Computed values

rigid-ion Morse (force field) gives ordered BaZr0.5Ti0.5O3 (Fm-3m) (uniaxial strain ε = -0.5% along [110]) a strain energy of 0.256 meV/atom and a uniaxial stress (tension positive) of -1.206 GPa.